First-principles data

Task: estimate the CCSD(T) with measured sublimation enthalpies result for the reaction AlH3(N(CH3)3)(g) + MoO2Br2(g) → Mo(s) + 1/2 AlBr3(g) + 1/2 AlBr(g) + HCN(g) + 2 CO(g) + 11/2 H2(g).
Answer: change in enthalpy on reaction, ΔH, at 298 K 2.61 eV